compound; symmetry; case; method; result
rhombohedral In4S8Sn; R3m; -; r²SCAN+rVV10; net moment 0.00 μB/atom
L12 MnPt3; -; neutral vacant Pt site; r2SCAN; change of the net moment by a vacancy -0.82 μB